Computed values

Q: What does r²SCAN give for Be on Si's site next to P on Si's site in 4H-SiC in P63mc (remark: at or just beyond a band edge in HSE06)?
A: The (+/0) defect level above the top of the valence band is -0.22 eV.

Task: estimate the r2SCAN with HSE06 band edges result for F vacancy in BaZr2F10 in C2/c (site 8f at 0.15 0.21 0.07).
Answer: (+/0) defect level above the top of the valence band 7.29 eV, (+/0) defect level below the bottom of the conduction band 1.00 eV, (0/−) defect level above the top of the valence band 7.68 eV and (0/−) defect level below the bottom of the conduction band 0.62 eV